Computed values

crystal  symmetry  case  functional  result
diamond (C)  -  defect pair of a substitutional Sn impurity and a substitutional Mg impurity, charge +1, spin 1/2, about Cs symmetry, nucleus: C with 4 C at 1.52 to 1.55 Å, 4.76 Å from the atom with the most spin, mean of 2 alike  DD-PBE0 on HSE06 geometries  isotropic HFCC for ¹³C 5.96 MHz; ¹³C anisotropic hyperfine parameter b (A∥ = a + 2b) 1.82 MHz; Voronoi atomic spin population ρ 0.012 electrons
4H-SiC  P63mc  P on Si's site next to Sc on Si's site, 4H polytype, charge +1, spin 1/2, on the quasi-cubic site of Si and the quasi-cubic site of Si, about C1 symmetry, nucleus: C with 4 Si at 1.87 to 1.90 Å, 2.81 Å from the atom with the most spin  hybrid DFT (HSE06)  isotropic HFCC for ¹³C 12.2 MHz; ¹³C anisotropic hyperfine parameter b (A∥ = a + 2b) 7.16 MHz; Voronoi atomic spin population ρ 0.063 electrons; s-projected spin magnetization within the atom's PAW sphere 0.003 electrons; local p-channel spin population (PAW-sphere projection) 0.038 electrons